Computed values

A substitutional chlorine impurity at the carbon site in CV2 (P-3m1, no. 164) (1/9 substitution) was studied in PBEsol (remark: doubtful), where its substitutional energy equals 2.46 eV.
Within r2SCAN, the (100) surface of RuWO5 (Pmma) (9.6 Å film) is found to have an E_vac − E_F of 4.53 eV.
Within PBEsol, a (110) slab of titanium ruthenium iron germanide TiRuFeGe (F-43m, no. 216) (d_slab = 4.2 Å) is found to have a maximum spin magnetic moment on a single atom of 1.262 Bohr magnetons.
A thin film exposing the (0001) face of Ta-Ni compound TaNi3 (~13 Å thick) was studied in BEEF-vdW, where its D(E) averaged from about 0.2 eV below to about 0.2 eV above E_F equals 0.433 states/eV per atom.
the Zr-Ni-Cu compound Zr4NiCu (I422, no. 97) was studied in HSE06, where its D(E) averaged from about 0.4 eV below to about 0.4 eV above E_F equals 0.849 states/eV per atom.
A substitutional nitrogen impurity at the oxygen site (site 2 of 4) in cesium lithium titanium oxide Cs2Li2TiO4 (P-1, no. 2) (1/16 substitution) was studied in r2SCAN+rVV10, where its total spin moment m_s of the cell equals 1 Bohr magnetons and its maximum spin magnetic moment on a single atom equals 0.673 Bohr magnetons.
Within HSE06, VNbZr2O8F2 (Cm, no. 8) is found to have a calculated E_gap of 4.62 eV.
A (010) slab of scandium platinum aluminum silicide Sc2Pt4AlSi (Amm2, no. 38) (d_slab = 5.3 Å) was studied in r2SCAN, where its avg. NN distance r_NN equals 2.533 Å, its geometric slab thickness excluding atomic radii equals 3.944 Å and its minimum distance between any two atoms equals 2.411 Å.
Within PBEsol, a (100) slab of Hf-Pd-In compound HfPd4In3 (I4/mmm, no. 139) (d_slab = 4.6 Å) (remark: doubtful) is found to have a D(E) averaged from about 0.2 eV below to about 0.2 eV above E_F of 0.444 states/eV per atom.
A neutral Al vacancy (next to 8 Al, 2 Nb and 2 V) in NbVAl6 (P4/mmm) (32-atom cell) was studied in SCAN+rVV10, where its D(E) averaged from about 0.4 eV below to about 0.4 eV above E_F equals 0.426 states/eV per atom.
Te substituting for S in tavorite LiFeSO4F (P-1) (1 in 4) was studied in HISS (remark: doubtful), where its calculated maximum bandgap in the neighbourhood of the Fermi energy equals 2.236 eV.
Within LDA, SrAl3Si (I4mm) is found to have a D(E) averaged from about 0.4 eV below to about 0.4 eV above E_F of 0.414 states/eV per atom.
Within PET-OMat-S (machine-learned potential), the Fe-Co-Ni compound Fe7Co5Ni2 (P4/mmm, no. 123) is found to have a formation energy of -0.02 eV atom⁻¹.
Mn substituting for Hf in SrHfO3 (Pnma) (1 in 8) was studied in MS0, where its total spin moment m_s of the cell equals 3 Bohr magnetons and its maximum spin magnetic moment on a single atom equals 2.726 Bohr magnetons.
Within r2SCAN, the Pb2SSe(010) surface (Fmmm, no. 69) (d_slab = 15.0 Å) is found to have an avg. NN distance r_NN of 2.890 Å, a geometric slab thickness excluding atomic radii of 12.14 Å and a minimum distance between any two atoms of 2.786 Å.
the Mo-Ru-Ni compound MoRuNi (P21/m, no. 11) was studied in r2SCAN+rVV10, where its D(E) averaged from about 0.2 eV below to about 0.2 eV above E_F equals 0.730 states/eV per atom.
A substitutional zinc impurity at the tin site in Rh-Sn compound Rh3Sn (Pm-3m, no. 221) (11.1% Zn doping) was studied in r2SCAN, where its D(E) averaged from about 0.4 eV below to about 0.4 eV above E_F equals 0.986 states/eV per atom.
A neutral vacant aluminum site (site 4 of 4) in strontium aluminum hafnium oxide SrAl6HfO12 (C2, no. 5) (40-atom supercell, elemental reference states) was studied in vdW-DF2 (remark: doubtful: it includes the strain energy of another functional's geometry), where its formation energy equals 9.96 eV.
the Fe-Co-Pt-Ni compound Fe2Co5PtNi4 (P-1, no. 2) was studied in HSE06, where its D(E) averaged from about 0.4 eV below to about 0.4 eV above E_F equals 0.283 states/eV per atom, its spin polarization near the Fermi level equals -31.42 % and its maximum spin magnetic moment on a single atom equals 3.358 Bohr magnetons.
Ta8Pt (I4/mmm) was studied in PET-OMat-S (machine-learned potential), where its C44 equals 63.13 GPa, its Poisson's ratio (Hill) equals 0.369, its polycrystalline longitudinal sound velocity equals 4.039 km/s, its transverse acoustic velocity v_T in polycrystalline form equals 1.841 km/s and its Debye temperature Θ_D from the average sound velocity equals 236.4 K.
Within r2SCAN+rVV10, a neutral vacant tin site in manganese tin selenide MnSnSe4 (C2/m, no. 12) (36-atom supercell, elemental reference states) (remark: doubtful) is found to have a formation energy of 3.83 eV.
InGeGaTe3 (P3m1, no. 156) was studied in PBEsol, where its D(E) averaged from about 0.2 eV below to about 0.2 eV above E_F equals 0.433 states/eV per atom.
the cesium thorium iodide Cs2ThI6 (Fm-3m, no. 225) was studied in PET-MAD-S 1.6 (machine-learned potential), where its polycrystalline longitudinal sound velocity equals 1.958 km/s, its transverse acoustic velocity v_T in polycrystalline form equals 1.176 km/s and its Debye temperature Θ_D from the average sound velocity equals 105.3 K.
the Ni-Rh-Al compound Ni3RhAl8 (Pm-3m, no. 221) was studied in PBEsol, where its D(E) averaged from about 0.4 eV below to about 0.4 eV above E_F equals 0.453 states/eV per atom, its largest normal-mode wavenumber at the simulation cell's Brillouin-zone center equals 356.8 cm⁻¹ and its excess enthalpy over a mechanical mixture of Fm-3m RhAl2 and Fm-3m NiAl2 equals 4.809 meV per atom.